Calculated properties

When TaOAt₂ (C2/m) is calculated with r2SCAN with spin-orbit coupling, the spin splitting at the valence edge in r2SCAN is 0.000 meV, the Rashba coefficient of the valence edge in r2SCAN is 0.00 eV Å, the spin splitting at the conduction edge in r2SCAN is 0.000 meV, the Rashba coefficient of the conduction edge in r2SCAN is 0.00 eV Å and the valley splitting of the valence edge in r2SCAN is 0.000 meV. We ran r2SCAN with spin-orbit coupling on SbOCl (P2₁/c) and found that its spin splitting at the valence edge in r2SCAN is 0.000 meV, its Rashba coefficient of the valence edge in r2SCAN is 0.00 eV Å, its spin splitting at the conduction edge in r2SCAN is 0.000 meV, its Rashba coefficient of the conduction edge in r2SCAN is 0.00 eV Å and its valley splitting of the valence edge in r2SCAN is 0.000 meV. When TlCdGaS₄ (I4̄) is calculated with r2SCAN with spin-orbit coupling, the spin splitting at the valence edge in r2SCAN is 1 meV, the Rashba coefficient of the valence edge in r2SCAN is 0.09 eV Å, the spin splitting at the conduction edge in r2SCAN is 0.000 meV, the Rashba coefficient of the conduction edge in r2SCAN is 0.03 eV Å and the valley splitting of the valence edge in r2SCAN is 0.000 meV. We ran r2SCAN with spin-orbit coupling on beta-TaON and found that its spin splitting at the valence edge in r2SCAN is 0.000 meV, its Rashba coefficient of the valence edge in r2SCAN is 0.00 eV Å, its spin splitting at the conduction edge in r2SCAN is 0.000 meV, its Rashba coefficient of the conduction edge in r2SCAN is 0.00 eV Å and its valley splitting of the valence edge in r2SCAN is 0.000 meV. We ran r2SCAN with spin-orbit coupling on Ba₂TeI₃ (P1̄) and found that its spin splitting at the valence edge in r2SCAN is 0.000 meV, its Rashba coefficient of the valence edge in r2SCAN is 0.00 eV Å, its spin splitting at the conduction edge in r2SCAN is 0.000 meV, its Rashba coefficient of the conduction edge in r2SCAN is 0.00 eV Å and its valley splitting of the valence edge in r2SCAN is 0.000 meV. We ran r2SCAN with spin-orbit coupling on PbZnF₆ (R3̄) and found that its spin splitting at the valence edge in r2SCAN is 0.000 meV, its Rashba coefficient of the valence edge in r2SCAN is 0.00 eV Å, its spin splitting at the conduction edge in r2SCAN is 0.000 meV, its Rashba coefficient of the conduction edge in r2SCAN is 0.00 eV Å and its valley splitting of the valence edge in r2SCAN is 0.000 meV. When Na₂SnCl₆ (R3) is calculated with r2SCAN with spin-orbit coupling, the spin splitting at the valence edge in r2SCAN is 19 meV, the spin splitting at the conduction edge in r2SCAN is 0.000 meV, the Rashba coefficient of the conduction edge in r2SCAN is 0.00 eV Å and the valley splitting of the valence edge in r2SCAN is 19 meV. We ran r2SCAN with spin-orbit coupling on CdAl₂Te₄ (I4̄2m) and found that its spin splitting at the valence edge in r2SCAN is 0.000 meV, its Rashba coefficient of the valence edge in r2SCAN is 0.01 eV Å, its spin splitting at the conduction edge in r2SCAN is 4 meV, its Rashba coefficient of the conduction edge in r2SCAN is 0.29 eV Å and its share of the conduction edge's spins on one axis in r2SCAN is 50 %. When Be₄TeSe₃ (R3m) is calculated with r2SCAN with spin-orbit coupling, the spin splitting at the valence edge in r2SCAN is 0.000 meV, the Rashba coefficient of the valence edge in r2SCAN is 0.00 eV Å, the spin splitting at the conduction edge in r2SCAN is 0.000 meV, the Rashba coefficient of the conduction edge in r2SCAN is 0.02 eV Å and the valley splitting of the valence edge in r2SCAN is 0.000 meV. When Pb₂(HF₂)(PF₆)F₂ (P1̄) is calculated with r2SCAN with spin-orbit coupling, the spin splitting at the valence edge in r2SCAN is 0.000 meV, the Rashba coefficient of the valence edge in r2SCAN is 0.00 eV Å, the spin splitting at the conduction edge in r2SCAN is 0.000 meV, the Rashba coefficient of the conduction edge in r2SCAN is 0.00 eV Å and the valley splitting of the valence edge in r2SCAN is 0.000 meV. When Be₄GaAsTe₄ (Imm2) is calculated with r2SCAN with spin-orbit coupling, the spin splitting at the valence edge in r2SCAN is 2 meV, the Rashba coefficient of the valence edge in r2SCAN is 0.25 eV Å, the share of the valence edge's spins on one axis in r2SCAN is 92 %, the overall share of the valence edge's spins on one axis in r2SCAN is 80 % and the spin splitting at the conduction edge in r2SCAN is 10 meV.